Q: What does r²SCAN give for the Nd₂CdTe₄(3 1 0) surface (Fd3̄m)?
A: The specific surface energy is 0.45 J/m2.

Task: estimate the GGA-PBEsol result for the (10-1) surface of Sc3Ti3C5 (Cm).
Answer: specific surface energy 1.66 J/m2

Q: What does r²SCAN give for the Re₃CO(0001) surface (P3̄m1)?
A: The specific surface energy is 0.04 J/m2.

Task: estimate the r2SCAN+rVV10 result for the In₂WO₄(2 0 1̄) surface (C2) (remark: perhaps lowered by a distortion).
Answer: specific surface energy 0.28 J/m2

Q: What does r²SCAN give for the (210) surface of NaAlGeO4 (Pna21)?
A: The specific surface energy is 1.14 J/m2.

Q: What does r²SCAN give for the (10-13) surface of CaCuSb (P63/mmc)?
A: The specific surface energy is 0.82 J/m2.

Q: What does r²SCAN give for the (011) surface of La2AgSbO6 (P21/c) (remark: may be polar)?
A: The specific surface energy is 1.11 J/m2.

Q: What does r²SCAN give for the Zr₃GaC₂Bi(0001) surface (P3m1)?
A: The specific surface energy is 0.40 J/m2.

Q: What does r²SCAN give for the TaNi(0 2 1) surface (Cmcm) (no spin)?
A: The specific surface energy is 2.69 J/m2.

Task: estimate the r²SCAN result for the YGe₃(1 0 1) surface (Cmcm) (remark: perhaps lowered by a distortion).
Answer: specific surface energy 0.98 J/m2

Task: estimate the r²SCAN result for the Cu₂ZnGeSe₂S₂(1 2 0) surface (Pmn2₁).
Answer: specific surface energy 0.28 J/m2

Task: estimate the r2SCAN+rVV10 result for the (01-11) surface of SrMg2N2 (P-3m1).
Answer: specific surface energy 0.98 J/m2

Q: What does r²SCAN give for the ZrRhAs(1 1 2) surface (Pnma)?
A: The specific surface energy is 1.72 J/m2.

Task: estimate the r²SCAN result for the La₂FePd₆(3 1 1) surface (Fm3̄m).
Answer: specific surface energy 1.37 J/m2

Task: estimate the r²SCAN result for the NaTa₂N₃(101̄4) surface (P6₃/mmc).
Answer: specific surface energy 1.17 J/m2

Task: estimate the r²SCAN result for the BiInO₄(1 0 0) surface (P4̄2₁m).
Answer: specific surface energy 1.28 J/m2

Q: What does r2SCAN+U give for the CuBe₄CoO₆(112̄1) surface (P6₃/mmc) (no spin) (remark: may be polar)?
A: The specific surface energy is 1.84 J/m2.

Task: estimate the r²SCAN result for the CaNi₄B(101̄1) surface (P6/mmm) (no spin).
Answer: specific surface energy 1.89 J/m2

Q: What does r²SCAN give for the HfSi₂P₄(0001) surface (R3m)?
A: The specific surface energy is 0.04 J/m2.

Task: estimate the r²SCAN result for the (201) surface of Y2Zn6Th2O6S7 (P-4m2).
Answer: specific surface energy 0.79 J/m2

Q: What does r2SCAN+rVV10 give for the (0001) surface of Cs5Sc2Te4 (P-3m1)?
A: The specific surface energy is 0.13 J/m2.

Task: estimate the r²SCAN result for the AgHgAl(0001) surface (P3̄m1).
Answer: specific surface energy 0.37 J/m2

Q: What does r²SCAN give for the (110) surface of PrCoGe2 (Cmcm)?
A: The specific surface energy is 1.20 J/m2.

Q: What does r²SCAN give for the copper germanium sulfide(0 1 1) surface (Imm2)?
A: The specific surface energy is 0.47 J/m2.